Simulation summary

We ran r2SCANh on Sr3P2 (P-3m1) and found that its formation energy is -1.26 eV/atom. In the lab, Sr3P2 (phase not stated) shows a formation enthalpy of -152 kcal/mol (298 K).